First-principles data

formula, space group, case, functional, remark, result
Ga4SSe2Te, No. 156, "Te(Ga)⁰ (site 2 of 4), cell size N_atoms = 32", PBE+D3(BJ), -, theoretical gap between filled and empty levels 0.077 eV
Hf3ZrSe8, C2/m, -, PBE+D3(BJ), -, theoretical gap between filled and empty levels 0.179 eV
WMo3S5Se3, Cm, "Sb substituting for Mo (site 1 of 3), 1 in 6", PBE0, "doubtful: the step to a band edge, which was taken from another method's bands, may not hold here", theoretical gap between filled and empty levels 0.000 eV
In5P4As, R3m, "Pb substituting for In (site 1 of 5), 20% Pb", LDA, -, theoretical gap between filled and empty levels 0.000 eV
ordered Ge0.5Si2.5N4, No. 6, "V(N)⁰ (site 6 of 8), cell size N_atoms = 28", AM05, -, theoretical gap between filled and empty levels 0.000 eV
AsPSnZn, No. 25, "Si(As), 25% Si doping", r2SCAN, -, theoretical gap between filled and empty levels 0.000 eV
Hf3ZrSe6Te2, Pm, "neutral Se vacancy (site 5 of 6), 24-atom cell", HSE06, "doubtful: the moment doesn't fit the electron count, so bands are partly filled on this k-mesh", theoretical gap between filled and empty levels 0.000 eV; net spin moment of the cell 0.992 μB; largest spin moment on one atom 0.176 μB
brucite-type CdH2O2, -, "P(O), biaxially strained by -1.6% in the ordered crystal's own (0001) plane, 1 out of 12", B3LYP, -, theoretical gap between filled and empty levels 1.226 eV; net spin moment of the cell 1 μB; largest spin moment on one atom 0.338 μB
GaIn2P2Sb, No. 156, "V(P)⁰ (site 4 of 4), cell size N_atoms = 36", PBEsol, -, theoretical gap between filled and empty levels 0.000 eV
chalcopyrite copper indium selenide, No. 122, -, optB86b-vdW, -, theoretical gap between filled and empty levels 0.016 eV
PtS2Se2Sn, No. 156, "Sb(Sn), 1/4 substitution", PBE+D3(BJ), "doubtful: the moment doesn't fit the electron count, so bands are partly filled on this k-mesh", theoretical gap between filled and empty levels 0.000 eV
Cl6CsInLiRb, No. 216, "Ge(In), 1/4 substitution", HSE06@PBE, -, theoretical gap between filled and empty levels 0.803 eV; largest spin moment on one atom 0.200 μB
calcium hafnium zirconium sulfide (Ca2HfZrS6), No. 146, "P(S) (site 2 of 2), 1/18 substitution", PBE0@PBE, -, theoretical gap between filled and empty levels 1.787 eV; net spin moment of the cell 1 μB; largest spin moment on one atom 0.246 μB
CdHgSeTe, No. 160, "Bi(Se), 1/7 substitution", PBE+D3, -, theoretical gap between filled and empty levels 0.000 eV
HfS4Si4Zr3, No. 107, "As(Si), 12.5% As doping", r2SCAN, -, theoretical gap between filled and empty levels 0.000 eV
Sn4GeSeTe4, Cm, "neutral Ge interstitial, 30-atom cell", PBEsol, -, theoretical gap between filled and empty levels 0.000 eV
4H-germanium, -, "B(Ge) (site 2 of 2), 1/32 substitution", optB86b-vdW, -, theoretical gap between filled and empty levels 0.000 eV
C40 moly disilicide, -, "P(Si), 16.7% P doping", r2SCAN, -, theoretical gap between filled and empty levels 0.000 eV
cadmium mercury zinc telluride (Cd2Hg2ZnTe5), No. 8, -, PBEsol, -, theoretical gap between filled and empty levels 0.000 eV
SnGe2Si3N8, Pm, "C substituting for N (site 2 of 8), 12.5% C", PBEsol, -, theoretical gap between filled and empty levels 0.000 eV
cubic trilithium bismuthide, No. 225, "V(Bi)⁰, cell size N_atoms = 32", r2SCAN, -, theoretical gap between filled and empty levels 0.000 eV
zinc monoarsenide, No. 61, "Ga(Zn), 12.5% Ga doping", LDA, -, theoretical gap between filled and empty levels 0.000 eV
indium monobromide, No. 63, "Cd(In), 1/12 substitution", HSEsol, -, theoretical gap between filled and empty levels 0.575 eV; net spin moment of the cell 1 μB; largest spin moment on one atom 0.244 μB
trigonal tellurium, No. 152, "O(i)⁰, cell size N_atoms = 27", SCAN, -, theoretical gap between filled and empty levels 0.015 eV